DFT results

Task: estimate the r2SCAN+rVV10 result for Sb_1 on monolayer WS2.
Answer: distance to the closest S atom at the energetically most favorable site 3.60 Å, adatom z coordinate at its ground-state site, with the clean surface's topmost atom at z = 0 3.13 Å, atoms-in-molecules (AIM) charge at the lowest-energy site 0.07 e and unsigned Hirshfeld spin moment of the adatom in its ground-state adsorption site 2.72 μ_B